Calculated properties

r2SCAN gives Zr<sub>8</sub>TeSe<sub>2</sub>S (space group Cm) (1 + 1 superlattice) a mean distance from S to its 6 nearest neighbours of 2.705 Å and a mean distance from Te to its 6 nearest neighbours of 2.890 Å.